scheelite LaNbO₄, +1.5% (001) biaxial strain
functional: r²SCAN
ΔE vs. the undeformed cell: 4.808 meV atom⁻¹
mean in-plane stress (negative in compression): 3.531 GPa

ordered GaSe₀.₅S₀.₅, nanosheet
functional: GGA-PBEsol
remark: doubtful
ionization potential (IP): 6.17 eV

Sb4S3Te3 (Immm), at 8 GPa
functional: LDA
near-Fermi-level density of states (DOS, window half-width ≈ 0.2 eV): 0.504 states/eV per atom

TlSe-type TlInS₂
functional: GW (G0W0@PBEsol)
calculated band gap: 1.63 eV
experiment: TlInS2 (C2/c): band gap = 2.2 eV (indirect)

HfSiC₂ (#156), -1% (11-20) biaxial strain
functional: GGA-PBE
remark: doubtful
low-frequency dielectric constant: 18.6

HfSnS₃Se (#156)
functional: PBE+D3(BJ)
cell length a: 3.662 Å
c: 11.71 Å
D_calc: 5.770 g cm⁻³
average distance from each atom to its closest neighbor: 2.580 Å

SnHg2SeTe2 (P3m1)
functional: rev-vdW-DF2
near-Fermi-level density of states (DOS, window half-width ≈ 0.2 eV): 0.282 states/eV per atom

LiScS2 (P3m1), +1.5% biaxial strain in the (0001) plane
functional: HSEsol
calculated smallest direct gap: 2.637 eV